compound  space group  case  method  remark  result  expt.
cubic Rb2AgNiF6  Fm-3m, no. 225  -  MS1  -  net magnetic moment μ 0.1 μB per atom  -
monoclinic CoAu2CuSn2  C2/m, no. 12  -  SOGGA  -  electronic DOS in a window of about ±0.4 eV centered on the Fermi energy 0.638 states/eV per atom; maximum spin magnetic moment on a single atom 0.941 Bohr magnetons  -
TiRuSb2O8  Amm2  -  LDA  doubtful: it includes the strain energy of another functional's geometry  heat of formation -1.9 eV/atom  -
cubic TiAl7  Fm-3m, no. 225  -  r²SCAN+D3(BJ)-ATM  -  atomic volume 16 A^3/atom  -
Ti2WCr3  P4/mmm  -  vdW-DF-cx  -  electronic DOS in a window of about ±0.2 eV centered on the Fermi energy 1.224 states/eV per atom; DOS spin polarization near E_F -28.72 %; maximum spin magnetic moment on a single atom 1.356 Bohr magnetons  -
tetragonal CrAu3  I4/mmm, no. 139  -  mBEEF  -  heat of formation -0.2 eV/atom  -
chalcopyrite AgGaSe2  -  P = 2 GPa  HSE06  -  a-axis length 5.966 Å; c lattice constant 10.90 Å; crystal density 5.745 g/cm3; mean NN distance 2.459 Å; d_min(Ag–first shell) 2.629 Å; distance from Ag to its farthest first-shell neighbor 2.629 Å  AgGaSe2 (chalcopyrite, I-42d) at ambient pressure: a = 5.98 Å (300 K), density 5.84 g/cm³ (X-ray)
hexagonal ZrPdGe  P-6m2, no. 187  -  LDA  doubtful: it includes the strain energy of another functional's geometry  relative energy E_rel (reference: Pnma structure) 104.5 meV atom⁻¹  -
rhombohedral Na3LaCl6  R3, no. 146  -  PBEsol+SOC  doubtful  harmonic mean of the directional hole effective masses 4.819 m_e  -
tetragonal YHfPt2  P4/mmm, no. 123  -  HSE12s  -  computed energy band gap 0.0 eV  -
tetragonal scheelite BiVO4  I41/a, no. 88  -  HSE06  -  heat of formation -2.0 eV/atom  -
NbCoSi  Imma  -  PBEsol  -  electronic DOS in a window of about ±0.2 eV centered on the Fermi energy 0.762 states/eV per atom  -